Simulation summary

CoHfNiSi₃ (No. 160), +1% biaxial strain in the (0001) plane by DFT-r2SCAN -> D(E) averaged from about 0.2 eV below to about 0.2 eV above EF 0.324 states/eV per atom, energy difference ΔE with respect to the unstrained lattice 2.453 meV atom⁻¹, mean in-plane stress σ∥ (positive = tensile) 2.768 GPa
GaLiSe₄Sn (No. 39) by PET-OMAD-S (machine-learned potential) -> incompressibility 23 GPa
Sr2PbB3P3O15 (C2), +2% uniaxial strain along [100] by DFT-PBEsol (remark: doubtful) -> hole conductivity effective mass (directional harmonic mean) 1.615 m_e
ordered Zr₀.₅Ti₀.₅SnSe (No. 99) by revTPSS -> atomic volume 21 A^3/atom